r²SCAN gives Hf2TiRh3 (space group P4/mmm) a density of states within about 0.2 eV of the Fermi energy of 0.911 states/eV per atom.
PBEsol gives hexagonal Nb₂CN (space group P6₃/mmc) a density of states within about 0.2 eV of the Fermi energy of 0.368 states/eV per atom.
LDA predicts that the (010) surface of AgAl3 (space group Pmmn) (8.0 Å film) (remark: doubtful) has a density of states within about 0.2 eV of the Fermi energy of 0.351 states/eV per atom.
LDA gives monoclinic Y₂Al₃Si₂ (space group C2/m) a density of states within about 0.2 eV of the Fermi energy of 0.298 states/eV per atom.
PBEsol gives the (001) surface plane of orthorhombic TaPt₂ (space group Cmcm) (thickness t = 4.7 Å) a density of states within about 0.2 eV of the Fermi energy of 0.669 states/eV per atom.
HSE06 gives hexagonal SrPt₂Ge (space group P6₃/mmc) a density of states within about 0.2 eV of the Fermi energy of 0.398 states/eV per atom.
PBEsol gives the (110) surface plane of tetragonal V₂NbTa₂C₅ (space group I4/mmm) (thickness t = 6.5 Å) a density of states within about 0.2 eV of the Fermi energy of 0.501 states/eV per atom.
BEEF-vdW predicts that the (110) surface of ScIrCoGa (space group F-43m) (10.7 Å film) has a density of states within about 0.2 eV of the Fermi energy of 0.532 states/eV per atom and a largest on-site spin moment of 0.513 μB.
r2SCAN-L predicts that the (010) surface of Pt5PdGe2Si (space group Amm2) (22.8 Å film) has a density of states within about 0.2 eV of the Fermi energy of 0.257 states/eV per atom.
LDA gives the (110) surface plane of cubic RhCoZnAl (space group F4̄3m) (thickness t = 8.2 Å) a density of states within about 0.2 eV of the Fermi energy of 1.039 states/eV per atom and a largest on-site spin moment of 0.917 μB.
r²SCAN predicts that the (100) surface plane of tetragonal SrMgZn (space group P4/nmm) (thickness t = 9.0 Å) (remark: doubtful) has a density of states within about 0.2 eV of the Fermi energy of 0.730 states/eV per atom.
HSE06 predicts that the (112̄0) surface plane of rhombohedral PtAg₃ (space group R3̄m) (thickness t = 7.0 Å) (remark: doubtful) has a density of states within about 0.2 eV of the Fermi energy of 0.288 states/eV per atom.
MGGAC gives tetragonal Ti₂Ta₂NbRu₅ (space group P4/mmm) a density of states within about 0.2 eV of the Fermi energy of 0.493 states/eV per atom.
PBEsol gives a sheet of Hf2VTe6 (space group C2/m) (1 layer) a density of states within about 0.2 eV of the Fermi energy of 0.561 states/eV per atom, a spin polarization near the Fermi level of 72.19 % and a largest on-site spin moment of 1.534 μB.
LDA gives the (101̄0) surface plane of trigonal Fe₅Si (space group P3̄m1) (thickness t = 13.6 Å) a density of states within about 0.2 eV of the Fermi energy of 0.919 states/eV per atom, a spin polarization near the Fermi level of -16.35 % and a largest on-site spin moment of 2.628 μB.
HSE06+D3(BJ) gives RuS (space group P4/nmm) a density of states within about 0.2 eV of the Fermi energy of 0.208 states/eV per atom and a mean carrier speed at the Fermi energy of 6.124 10⁵ m/s.
WC predicts that the (100) surface of LaCuAlSi2 (space group I-4m2) (8.1 Å film) (remark: doubtful) has a density of states within about 0.2 eV of the Fermi energy of 0.337 states/eV per atom.
HSE06 predicts that the (112̄0) surface plane of rhombohedral Ru₂PtNiAl₄ (space group R3̄m) (thickness t = 10.5 Å) (remark: doubtful) has a density of states within about 0.2 eV of the Fermi energy of 0.245 states/eV per atom.
PBEsol predicts that tetragonal CaRuB (space group P4/nmm) has a density of states within about 0.2 eV of the Fermi energy of 0.569 states/eV per atom, a Hill shear modulus of 29.73 GPa, a modulus of elasticity (Hill average) of 72.30 GPa, an elastic stiffness coefficient c11 of 166.2 GPa, an elastic stiffness coefficient c12 of 42.44 GPa and an elastic stiffness coefficient c13 of 7.05 GPa.
r²SCAN gives a (0001) film of V (roughly 11 Å in thickness, outermost V sites occupied by Nb) a density of states within about 0.2 eV of the Fermi energy of 1.496 states/eV per atom.
PBEsol gives monoclinic NbPt₆Ni₂ (space group C2/m) a density of states within about 0.2 eV of the Fermi energy of 0.960 states/eV per atom, a Hill shear modulus of 97.80 GPa, a modulus of elasticity (Hill average) of 261.6 GPa, a Poisson's ratio ν_H in the Hill approximation of 0.337, a polycrystalline longitudinal sound velocity of 4.722 km/s and a transverse sound velocity v_t of the polycrystalline aggregate of 2.339 km/s.
HSE06 predicts that the (112̄0) surface plane of trigonal CaYCu₂Ge₂ (space group P3̄m1) (thickness t = 6.3 Å) has a density of states within about 0.2 eV of the Fermi energy of 0.505 states/eV per atom.
r²SCAN predicts that the (100) surface plane of tetragonal FeIr₂Pt (space group I4̄m2) (thickness t = 5.7 Å) has a density of states within about 0.2 eV of the Fermi energy of 1.130 states/eV per atom, a spin polarization near the Fermi level of -9.71 % and a largest on-site spin moment of 3.330 μB.
r²SCAN predicts that a (11-20) film of TiZnGa (roughly 8 Å in thickness, outermost Ga sites occupied by Al) has a density of states within about 0.2 eV of the Fermi energy of 0.628 states/eV per atom.